First-principles data

LAK on r2SCAN geometries gives a Zn atom (bonded to 4 O; 3.79 Å from the defect) at an O vacancy holding one H (charge -1; as H on metal; the missing O was bonded to 1 In, 1 Ga and 1 Zn; nearest metals Ga at 1.4 Å, In at 1.7 Å, Zn at 2.2 Å, Zn at 3.3 Å and In at 3.5 Å) in non-crystalline InGaZnO4 (remark: such values missed their lab check; a learned potential made the glass; metals trap two of the electrons, and in HSE06 such forms are almost never as stable as charge +1) an electric quadrupole interaction constant C_Q(⁶⁷Zn) of 17.8 MHz.
HISS predicts that an interstitial Cu atom (Cu_i) in low quartz (SiO2) (net spin 1 μB at charge 0 and 0 μB at charge -1, in a metastable form at charge 0) (remark: one charge is never the lowest (negative U)) has a ΔQ (0/-1) of 3.95 amu^½ Å and a ΔR_max between charge states 0 and -1 of 0.34 Å.